{"formula": "bare Mo(110) surface versus an amorphous Si3N4 surface with 4.3 NH2 per nm² and 4.3 NH per nm²", "case": "initial uptake of MoCl5 after the inhibitor 3-hexyne (100 Pa; a full layer wherever it stays), 10 Pa precursor partial pressure", "xc": "transition-state theory on rev-vdW-DF2//r²SCAN+rVV10 (no better than guessing on published processes)", "remark": "this method missed its lab check on sticking probabilities; first steps on ideal surfaces, not a film's selectivity; one patch of a glass that a learned potential made; the limits are for a further step that takes 1 s or no time; the slab has a lower form; this approach missed its lab check on selectivity; uptake on Mo(110) is rough; uptake on Si3N4 may be too high", "lower limit of log10 of the uptake rate on Mo(110) over that on Si3N4 (250 °C)": -3.0, "lower limit of log10 of the uptake rate on Mo(110) over that on Si3N4 (400 °C)": -5.8, "lower limit of log10 of the uptake rate on Mo(110) over that on Si3N4 (550 °C)": -8.1, "upper limit of log10 of the uptake rate on Mo(110) over that on Si3N4 (250 °C)": -0.1, "upper limit of log10 of the uptake rate on Mo(110) over that on Si3N4 (400 °C)": -0.3, "upper limit of log10 of the uptake rate on Mo(110) over that on Si3N4 (550 °C)": -0.1}